Task: estimate the WC result for Hf2Cr3Pt (R-3m).
Answer: theoretical band gap 0.0 eV

Task: estimate the MS0 result for trigonal Cu3Ni4Ge2 (P-3m1, No. 164) (remark: doubtful: it includes the strain energy of another functional's geometry).
Answer: formation energy -0.2 eV/atom